DFT results

At the r2SCAN level, a vacancy of O next to interstitial H in monoclinic HfO2 (P21/c) (charge +1, on the O site with 3 Hf at 2.04 to 2.14 Å) (remark: the H fills the vacancy) shows a ⟨q_Bader⟩ over 2 Hf atoms at 2.1 Å from the defect centre of 2.60 e, a Q_Hf (Bader, single atom at r = 2.2 Å from the defect centre) of 2.61 e, a Q_O (Bader, single atom at r = 2.4 Å from the defect centre) of -1.36 e, a Q_O (Bader, single atom at r = 2.5 Å from the defect centre) of -1.30 e, a ⟨q_Bader⟩ over 3 O atoms at 2.7 Å from the defect centre of -1.30 e and a Q_O (Bader, single atom at r = 2.8 Å from the defect centre) of -1.30 e.